{"compound": "rhombohedral AgInO2(01-12)/cubic NaI(100)", "method": "r2SCAN+rVV10", "ideal work of separation [J/m^2]": 0.48, "shortest interatomic distance across the interface [Å]": 2.40, "interface dipole [eV]": 0.26}
{"compound": "hexagonal AlTi4N3(0001)/orthorhombic V2C(010)", "method": "r2SCAN+rVV10", "ideal work of separation [J/m^2]": 4.98, "shortest interatomic distance across the interface [Å]": 2.20, "work function difference (AlTi4N3 minus V2C) [eV]": 1.26}